DFT results

Q: What does MACE-MPA-0 (machine-learned potential) give for TaSi2C3 (space group P63mc)?
A: The B0 is 190 GPa.

Task: estimate the PET-OMAD-S (machine-learned potential) result for InAlGa2As4 (space group Amm2).
Answer: formation enthalpy -0.29 eV per atom

Q: What does PET-OMat-S (machine-learned potential) give for ilmenite-type lithium metaniobate (space group R-3) (applied [1-100]–[11-20] shear of +4.5%)?
A: The softest optical mode frequency at q = 0 (negative if unstable) is 143.4 cm^-1.

Q: What does SevenNet-l3i5+D3(BJ) (machine-learned potential) give for LiZnAsO4 (space group I-4)?
A: The softest optical mode frequency at q = 0 (negative if unstable) is 154.0 cm^-1.

Task: estimate the hybrid DFT (HSE06) result for Hf2Mn3Ga (space group R-3m).
Answer: density of states within about 0.2 eV of the Fermi energy 0.460 states/eV per atom, Hill-averaged shear modulus GH 76.11 GPa, Hill-averaged Young's modulus 200.0 GPa, elastic tensor component C11 322.3 GPa, elastic tensor component C12 173.6 GPa and elastic tensor component C13 100.5 GPa

Q: What does MACE-MPA-0 (machine-learned potential) give for LaPdCo4 (space group Cmmm)?
A: The V/N is 15.6 Å³/atom.

Q: What does HSEsol give for K3MgCoBiO6 (space group C2)?
A: The calculated bandgap is 2.30 eV.

Q: What does r²SCAN+D3(BJ) give for K2AuLiS2 (space group C2/m)?
A: The calculated minimum direct band gap is 2.448 eV.

Task: estimate the HSE06+D3 result for chlorine azide (N3Cl) (space group Cmc21) (at p = 8 GPa).
Answer: V/N 12.9 Å³/atom

Task: estimate the DFT-PBEsol result for Al2NP (space group P-4m2).
Answer: softest optical mode frequency at q = 0 (negative if unstable) 109.5 cm^-1, mean electronic dielectric constant ε∞ 7.637 and zero-frequency electronic refractive index (directional average) 2.764

Q: What does PET-OMat-S (machine-learned potential) give for WVC2 (space group P31m)?
A: The elastic tensor component C44 is 144.8 GPa, the Hill-averaged Poisson ratio is 0.293, the isotropic aggregate VP is 6.833 km/s, the shear sound speed (polycrystalline) is 3.694 km/s and the Debye temperature from elastic constants is 559.2 K.

Q: What does SevenNet-l3i5 (machine-learned potential) give for AlPdNiIn (space group F-43m)?
A: The elastic tensor component C11 is 133.3 GPa, the elastic tensor component C12 is 140.2 GPa and the elastic tensor component C44 is -1.71 GPa.